Computed values

## α-cristobalite SiO2(101) with 4.9 single Si-OH groups per nm², reaction O-MoCl4* + iPrOH → O-MoCl3(OiPr)* + HCl (co-reactant's ligand exchange; following O-H* + MoCl5 → O-MoCl4* + HCl; the grafted Mo is bonded to one O of the surface), 1.63 nm² supercell
r²SCAN+rVV10 results
lower bound on the imaginary vibrational wavenumber of the transition state: 124 1/cm